Simulation summary

Crystal, Space group, Theory, Result
Al₃WHf₂, R3̄m, SevenNet-l3i5 (machine-learned potential), formation energy -0.38 eV per atom
Co₂MoNb, Cmmm, MACE-MPA-0 (machine-learned potential), lowest optical phonon at the zone centre (negative if imaginary) 54.58 cm⁻¹